First-principles data

rhombohedral AgAl6Ba2Cu (R-3m, No. 166); HISS; density of states within about 0.2 eV of the Fermi level: 0.280 states/eV per atom